{"formula": "monoclinic cadmium mercury zinc sulfide CdHg2ZnS4", "sg": "Cm", "case": "-0.5% [100] uniaxial strain", "xc": "HSE06", "d_max from Cd to its first coordination shell [Å]": 2.541, "mean strain normal to the load axis [%]": 0.157}
{"formula": "triclinic CdGaAlSSe3", "sg": "P1", "case": "+1% (001) biaxial strain", "xc": "HSE06", "d_max from Cd to its first coordination shell [Å]": 2.667, "ε_zz (z normal to the (001) plane) [%]": -1.135}
{"formula": "monoclinic sodium lithium cadmium oxide NaLiCdO2", "sg": "C2/m", "case": "+1.5% (001) biaxial strain", "xc": "HSE06", "d_max from Cd to its first coordination shell [Å]": 2.159, "ε_zz (z normal to the (001) plane) [%]": -1.022}
{"formula": "Cd2Sn2P3Sb", "sg": "C2", "case": "+1.5% biaxial strain in the (010) plane", "xc": "r2SCAN", "d_max from Cd to its first coordination shell [Å]": 2.807, "ε_zz (z normal to the (010) plane) [%]": -1.698}
{"formula": "orthorhombic CdZn3Se3Te", "sg": "Pmm2", "case": "+2.4% [010] uniaxial strain", "xc": "HSE06", "d_max from Cd to its first coordination shell [Å]": 2.658, "mean strain normal to the load axis [%]": -0.721}
{"formula": "orthorhombic lead cadmium sulfide Pb2CdS3", "sg": "Immm", "xc": "r2SCAN", "d_max from Cd to its first coordination shell [Å]": 2.948}
{"formula": "monoclinic cadmium mercury zinc selenide Cd2Hg2ZnSe5", "sg": "Cm", "case": "-1.5% (001) biaxial strain", "xc": "r2SCAN", "d_max from Cd to its first coordination shell [Å]": 2.652, "ε_zz (z normal to the (001) plane) [%]": 1.838}
{"formula": "monoclinic cadmium mercury tin sulfide Cd3HgSn4S4", "sg": "Cm", "case": "+1% [001] uniaxial strain", "xc": "PBEsol", "d_max from Cd to its first coordination shell [Å]": 3.465, "mean strain normal to the load axis [%]": -0.346}
{"formula": "orthorhombic MgCd2S2Se", "sg": "Imm2", "xc": "HSE06", "d_max from Cd to its first coordination shell [Å]": 2.638}
{"formula": "monoclinic copper cadmium indium selenide CuCd2InSe4", "sg": "Cm", "case": "+1% (010) biaxial strain", "xc": "r2SCAN", "d_max from Cd to its first coordination shell [Å]": 2.709, "ε_zz (z normal to the (010) plane) [%]": -0.971}
{"formula": "monoclinic magnesium zinc cadmium telluride MgZnCd2Te4", "sg": "Cm", "case": "-1.5% (010) biaxial strain", "xc": "r2SCAN", "d_max from Cd to its first coordination shell [Å]": 2.834, "ε_zz (z normal to the (010) plane) [%]": 1.364}
{"formula": "orthorhombic Cu2CdSiS2Se2", "sg": "Fmm2", "case": "1 GPa", "xc": "HSE06", "d_max from Cd to its first coordination shell [Å]": 2.622, "relative change in volume ΔV/V_0 [%]": -1.431}
{"formula": "monoclinic Cd3In2GaP3Se3", "sg": "Cm", "case": "1 GPa", "xc": "HSE06", "d_max from Cd to its first coordination shell [Å]": 2.653, "relative change in volume ΔV/V_0 [%]": -1.566}